| formula | space group | system | method | remark | result |
|---|---|---|---|---|---|
| HfIrRh2 | P4/mmm, no. 123 | - | rSCAN | - | average band velocity magnitude at EF 4.698 10⁵ m/s |
| elemental rhodium (Rh) | P63/mmc, no. 194 | - | r2SCAN-L | doubtful | average band velocity magnitude at EF 3.817 10⁵ m/s |
| Cu2AgB | R3m, no. 160 | - | r²SCAN | doubtful | average band velocity magnitude at EF 5.998 10⁵ m/s |
| Sr2IrZn | R3m, no. 160 | - | HSE | doubtful | average band velocity magnitude at EF 5.308 10⁵ m/s |
| MgIn3 | Pm-3m, no. 221 | - | AM05 | doubtful | average band velocity magnitude at EF 12.48 10⁵ m/s |
| MgMoRh2 | P4/mmm, no. 123 | - | DFT-LDA | doubtful | average band velocity magnitude at EF 5.047 10⁵ m/s |
| V2WRh | P4/mmm | - | BLYP | doubtful | average band velocity magnitude at EF 2.208 10⁵ m/s |
| BaCuSi2 | R-3m | - | GGA-PBEsol | doubtful | average band velocity magnitude at EF 6.024 10⁵ m/s |
| AuInAg2 | P4/mmm | - | GGA-PBEsol | doubtful | average band velocity magnitude at EF 9.907 10⁵ m/s |
| V2MoRu | Fm-3m | - | HSE | doubtful | average band velocity magnitude at EF 3.608 10⁵ m/s |
| SrPtZn | P-6m2, no. 187 | - | mBEEF | doubtful | average band velocity magnitude at EF 6.577 10⁵ m/s |
| BaPd2Ge | R-3m, no. 166 | - | r²SCAN | doubtful | average band velocity magnitude at EF 5.878 10⁵ m/s |
| LaZrPd2 | P4/mmm, no. 123 | - | rev-vdW-DF2 | doubtful | average band velocity magnitude at EF 3.559 10⁵ m/s |
| ScPdIn2 | P4/mmm, no. 123 | - | r²SCAN | - | average band velocity magnitude at EF 4.180 10⁵ m/s; Drude plasma energy ħω_p averaged over directions 4.873 eV; ħω_p,ab 4.696 eV; Drude plasma energy ħω_p along the c axis 5.208 eV; ρ0λ averaged over transport directions 11.61 10⁻¹⁶ Ω m²; resistivity–mean free path product in the basal plane 11.14 10⁻¹⁶ Ω m² |
| L12 TiPt3 | - | - | WC+SOC | - | average band velocity magnitude at EF 2.260 10⁵ m/s |
| TiRuNiZn | Pmmm, no. 47 | with the lattice vectors of ScRuNiZn | vdW-DF | - | average band velocity magnitude at EF 3.338 10⁵ m/s; largest local magnetic moment (spin contribution) 0.000 μ_B |